According to r2SCAN+rVV10, HgCd2Te2Se (space group I-4m2) has a theoretical VBM–CBM gap of 0.37 eV.
According to r2SCAN, BaSO4-type sodium borohydride has a theoretical VBM–CBM gap of 7.05 eV.
At the HSE06 level, Sc₃GeN₂ (space group P-3m1, trigonal) shows a theoretical VBM–CBM gap of 0.00 eV.
At the PBEsol level, Rh₃Ba₂ (space group P-3m1, trigonal) shows a theoretical VBM–CBM gap of 0.00 eV.
At the an optimally tuned hybrid with spin-orbit coupling level, CuAg₃Cl₄ (space group Pmn2₁, orthorhombic) shows a theoretical VBM–CBM gap of 2.90 eV.
According to r2SCANh, ThCaN₂ (space group R-3m, rhombohedral) has a theoretical VBM–CBM gap of 2.25 eV.
At the HSE06 level, Bi₂Ca₄O₉ (space group P-3c1, trigonal) shows a theoretical VBM–CBM gap of 3.14 eV.
According to HSE06, Sc₂SrS₄ (space group Pnma, orthorhombic) has a theoretical VBM–CBM gap of 2.33 eV.
At the HSE06+D3 level, kyawthuite (bismuth antimonate) shows a theoretical VBM–CBM gap of 4.48 eV.
According to r2SCAN, Pd₄ScCa₃ (space group Pmmm, orthorhombic) has a theoretical VBM–CBM gap of 0.00 eV.
At the evGW0 level, Ga₂MgGeN₄ (space group I-42m, tetragonal) shows a theoretical VBM–CBM gap of 3.96 eV.
At the HSE06 level, zinc-blende beryllium polonide shows a theoretical VBM–CBM gap of 2.20 eV.
According to r2SCAN, LuCoO3 perovskite (space group Pnma) has a theoretical VBM–CBM gap of 1.14 eV.
According to HSE06, AgMg2AlS4 (space group Pmn21) has a theoretical VBM–CBM gap of 3.75 eV.
According to r2SCAN, Cu2ZnSiS4 (space group Pc) has a theoretical VBM–CBM gap of 2.13 eV. When Cu2ZnSiS4 (orthorhombic, wurtzite-derived, Pmn21) is measured, the band gap is 3.25 eV.
At the r2SCANh level, InCuTeS (space group Cc, monoclinic) shows a theoretical VBM–CBM gap of 1.07 eV.